First-principles data

formula & theory & energy from the start [eV] \\
\hline
Si: the Si(001) surface with 1 C, 1 O and 1 H added, structure a9891e & r2SCAN meta-GGA & -1.28 \\